First-principles data

* Sn-alloyed polar Pca2₁ Hf0.5Zr0.5O2 with Sn on 6.25% of cation sites, (001) thin film under -2% biaxial strain, one quasirandom Hf15Zr15Sn2O64 supercell: r²SCAN+rVV10 effective coordination number of Sn 6.7, mean bond length of Sn 2.106 Å, effective coordination number of Hf 6.8, mean bond length of Hf 2.117 Å, effective coordination number of Zr 6.8, mean bond length of Zr 2.130 Å
* perovskite-phase SrSnO3, epitaxial (110) film, in-plane biaxial strain of +2%, orthorhombic Pnma: r²SCAN+rVV10 (remark: not checked against measurements) effective coordination number of Sn 6, largest displacement of Sn from its ideal site 0.00 Å, largest displacement of O from its ideal site 0.42 Å
* ZrO2 in the antipolar Pbca phase with Sn substituting on 6.25% of cation sites and uncompensated V_O on 3.12% of O sites, relaxed lattice parameters and positions (zero stress), one Zr30Sn2O62 SQS, no configurational averaging: r²SCAN+rVV10 effective coordination number of Sn 5.0, mean bond length of Sn 2.284 Å, effective coordination number of Zr 6.7, mean bond length of Zr 2.144 Å, effective coordination number of O 3.4, mean bond length of O 2.146 Å
* Sn-alloyed polar Pca2₁ ZrO2 with Sn on 25% of cation sites, relaxed lattice parameters and positions (zero stress), one Zr24Sn8O64 SQS, no configurational averaging: r²SCAN+rVV10 effective coordination number of Sn 6.0, mean bond length of Sn 2.088 Å, effective coordination number of Zr 6.4, mean bond length of Zr 2.136 Å, effective coordination number of O 3.2, mean bond length of O 2.124 Å